Simulation summary

Calculations on C occupying one Si site near the interface between (0001)-oriented 4H-SiC and its Al2O3 overlayer (distance 4.2 Å into the 4H-SiC layer from interface 1, 4H-SiC Si-face (0001) / Al2O3, site with 4 bonds to C) with HSE06 (remark: one site in one model) yield a total spin magnetic moment (q = 0) of 0.00 Bohr magnetons, a nearest-neighbour distance of the C atom (C–C), q = 0 of 1.666 Å and a Q(C) from IAO analysis, charge state 0 of -0.76 e. Calculations on the reaction Hf* + 4 F* + 2 Hacnac(g) → Hf vacancy + HfF2(acnac)2(g) + 2 HF(g) (acnac = 4-iminopent-2-en-2-olate) at a top Hf atom (originally bonded to 6 F; already out on the surface, 6.3 Å from its lattice site) on fluorinated m-HfO2(-111) with 18.3 F/nm² (on a reconstructed surface, cell area 1.31 nm²) with ωB97M-V//r²SCAN+rVV10 (remark: r2SCAN+rVV10 missed its lab check on which materials etch; the surface has many rebuilt forms, and lower ones may exist; the surface is metastable, as it has a lower form) yield an energy of the overall reaction per atom removed of 2.21 eV. Calculations on Ta incorporated on the Hf sublattice neighboring Sr incorporated on the Hf sublattice in polar orthorhombic HfO2 (Pca21, orthorhombic) (charge -2, spin 1/2, about C1 symmetry, nucleus: Hf with 7 O at 2.03 to 2.25 Å, 3.37 Å from the atom with the most spin) with r²SCAN on HSE06 geometries (remark: hardly checked against measurements for such a metal; the electron may be partly the host's own; the isotropic part lacks core polarization) yield an isotropic hyperfine coupling constant of ¹⁷⁷Hf of 6.57 MHz and a ¹⁷⁷Hf anisotropic hyperfine parameter b (A∥ = a + 2b) of -0.26 MHz. With RPBE on rescaled r²SCAN geometries, we obtain for the bound B–vacancy pair, with the vacancy on the Al site, in AlMo3 (Pm-3n, cubic) (B uptake from B2H6 with H2 evolution, at a site bordered by 12 Mo, counting the cost of creating the vacancy by moving one Al to its elemental phase) (remark: not checked against measurements) a heat of solution without zero-point correction of 1.90 eV and a ZPE-corrected solution energy (ZPE from r2SCAN) of 1.52 eV. Calculations on the etch step *Pd + *F → PdF(g) (the Pd is an adatom, and takes F from the terrace) on Pd(111) with 1.0 F per nm² on its terrace (1.05 nm² cell) with rev-vdW-DF2//r²SCAN+rVV10 (remark: not checked against measurements; its electronic state is in doubt) yield a ΔE to the adsorbed final state, prior to desorption of -0.21 eV. Calculations on the reaction O-H* + Ti(NMe2)4 → O-Ti(NMe2)3* + HNMe2 (first ligand exchange) on AlN(10-10) surface terminated by one OH per top-layer Al and one H per top-layer N (A = 0.93 nm² per surface cell) with transition-state theory on HSE06-D3(BJ)//r²SCAN+rVV10 (remark: r2SCAN+rVV10 missed its lab check on barriers; a lower path may exist) yield a lg(k/s⁻¹), adsorbed state → TS, at 100 °C of 11.2, a lg(k/s⁻¹), adsorbed state → TS, at 200 °C of 11.4, a lg(k/s⁻¹), adsorbed state → TS, at 300 °C of 11.5 and a lg(k/s⁻¹), adsorbed state → TS, at 400 °C of 11.5. Calculations on the aqueous cleavage of the Ge-O bond of Ge(GeH3)(OH)2-OGeH3 (a cluster model of germanium's native oxide) by water (associative route in pure H₂O, 3 explicit waters in addition to the reactants) with PBE0-D3(BJ)/SMD//B3LYP-D4 (remark: this method missed its lab check; the change with temperature is unreliable) yield a log10(k_Eyring/s⁻¹) per bond at 80 °C in pure water of -1.5 and a log10(k_Eyring/s⁻¹) per bond at 160 °C in pure water of -0.7. With HSE06 on r²SCAN geometries, we obtain for a Zn atom (bonded to 4 O; 2.98 Å from the defect) at an O vacancy (charge 0; the missing O was bonded to 1 In, 1 Ga and 1 Zn; nearest metals Ga at 1.7 Å, Zn at 1.9 Å, In at 2.4 Å, Zn at 3.0 Å and Zn at 3.5 Å) in a-InGaZnO (In:Ga:Zn = 4:2:3) (remark: such values missed their lab check; a learned potential made the glass) a QCC C_Q for Zn-67 of 51.9 MHz. Calculations on O3 on zinc-blende ZnS(110) covered by one H2S per top-layer Zn, one third dissociated to SH + H (intact molecule, surface coverage 0.82 nm^-2) with rev-vdW-DF2//r²SCAN+rVV10 (remark: not checked against measurements; at best metastable, as a reacted form is lower in r2SCAN+rVV10) yield a ΔE_ads (negative means binding) of -0.47 eV. With transition-state theory on r²SCAN+rVV10, we obtain for the reaction O-TaCl2(OH)2* + H2O → O-TaCl(OH)3* + HCl (co-reactant's ligand exchange; following O-H* + TaCl5 → O-TaCl4* + HCl and then O-TaCl4* + H2O → O-TaCl3(OH)* + HCl and then O-TaCl3(OH)* + H2O → O-TaCl2(OH)2* + HCl; the grafted Ta is bonded to one O and one OH of the surface) on α-cristobalite SiO2(101) slab with 4.9 single Si–OH groups per square nanometer of surface (in-plane supercell area of 1.63 nm²) (remark: this method missed its lab check on barriers; the products lie above the transition state; the saddle may be that of another motion) a log10 reaction rate (s⁻¹ per free site, from the gas, 1 Torr, 100 °C) of 1.9, a log10 reaction rate (s⁻¹ per free site, from the gas, 1 Torr, 200 °C) of 2.0, a log10 reaction rate (s⁻¹ per free site, from the gas, 1 Torr, 300 °C) of 2.0, a log10 reaction rate (s⁻¹ per free site, from the gas, 1 Torr, 400 °C) of 2.0, a log10(kf/s⁻¹) at 100 °C starting from the adsorbed pre-reaction complex of 2.2 and a log10(kf/s⁻¹) at 200 °C starting from the adsorbed pre-reaction complex of 4.5. With PBEsol on HSE06 geometries, we obtain for an O vacancy (charge 0; 0.5 Å into the amorphous Si2N2O from the interface; nearest its centre are Si at 1.3 Å, Si at 1.3 Å and O at 2.0 Å) in a stack of (001)Si/Si2N2O structure (remark: atoms' shifts narrowly missed their lab check; one small model of the interface) a defect-induced Si 2p core-level binding energy shift (initial-state approximation, single atom at 1.3 Å from the defect centre, lower-valued of 2 groups there) of -0.26 eV, a change in Si 2p binding energy on introducing the defect (initial-state model, single atom, higher in value of 2 kinds of site 1.3 Å from the defect centre) of 0.02 eV, a defect-induced initial-state O 1s core-level shift for one atom 2.0 Å from the defect center of 0.08 eV, a defect-induced initial-state N 1s core-level shift for one atom 2.4 Å from the defect center of 0.24 eV, a defect-induced initial-state N 1s core-level shift for one atom 2.5 Å from the defect center of 0.22 eV and a defect-induced initial-state N 1s core-level shift for one atom 2.8 Å from the defect center of 0.05 eV. Calculations on the reaction acac* → CH3C(CH)O* + CH3CO* on Al/Cu-terminated η2-CuAl(001) (axes b < c < a) (acac: acetylacetonate) with harmonic transition-state theory on optB88-vdW//rev-vdW-DF2 (remark: the same calculation in rev-vdW-DF2 missed its lab check on barriers) yield a log₁₀ of the forward rate constant kf (s⁻¹) at 200 °C of 8.1, a log₁₀ of the forward rate constant kf (s⁻¹) at 300 °C of 8.6, a log₁₀ of the forward rate constant kf (s⁻¹) at 400 °C of 9.1 and a common logarithm of the rate constant of the back reaction in s⁻¹ per site, at 300 °C and unit coverages of 7.3. Calculations on diffusion of the pair of substitutional Cl and a vacancy on Rh sites along the Σ5 (310)[001] symmetric tilt grain boundary in CsCl-type RhAl with PBEsol (remark: not checked against measurements) yield a segregation energy relative to the same defect in bulk RhAl (negative = favourable) of -2.11 eV. Calculations on the third transition state in the aqueous cleavage of the Ge-O bond of Ge(OH)F2-OSiH3 (a cluster model of SiGe's oxide) by HF (3 further explicit waters, etchant at 1 mol/L, associative path; at this point: 2 H transfers) with ωB97M-V/SMD//B3LYP-D4 yield a Ge-O Wiberg bond order (bond to the leaving group) of 0.47, an intrinsic atomic orbital (IAO) charge on the Ge center of 1.82 e and an IAO-derived partial atomic charge on the O being displaced of -0.88 e. Calculations on Si incorporated on the Ga sublattice neighboring Cd incorporated on the Ga sublattice in hexagonal GaN (charge +1, spin 1/2, about C1 symmetry, nucleus: N with 3 Ga at 1.90 to 1.93 Å and 1 Cd at 2.13 Å, 3.53 Å from the atom with the most spin) with r²SCAN on HSE06 geometries yield a CQ(¹⁴N) of 0.62 MHz and a net unpaired spin inside the atomic Voronoi polyhedron of 0.073 electrons. With ωB97X-D3(BJ), we obtain for the product complex of the gas-phase ligand exchange WH(O)2Cl + AlH3 → WH2(O)2 + AlH2Cl (singlet) a W–Cl distance (bond broken in the reaction) of 2.40 Å, a W-Cl Mayer bond order (bond broken by the reaction) of 0.71, an Al–H distance (bond broken in the reaction) of 3.91 Å, an Al-H Mayer bond order (bond broken by the reaction) of 0.00, a W–H distance (bond formed in the reaction) of 1.71 Å and a W-H MBO (bond formed on reaction) of 0.93.